Formula & Symmetry & System & Theory & Volume [Å³/atom] \\
\hline
HfZrN2 & #123 & -2% [100] uniaxial strain & rev-vdW-DF2 & 12 \\
Pb2CdSeTe2 & I4mm & +2% biaxial strain in the (001) plane & DFT (PBE) & 33 \\
Cd4SeTe3 & #160 & biaxially strained by +3% in the (10-10) plane & DFT (PBEsol) & 34 \\
multilayer Ti3C2 MXene & - & under 8 GPa & GFN1-xTB (tight binding) & 12 \\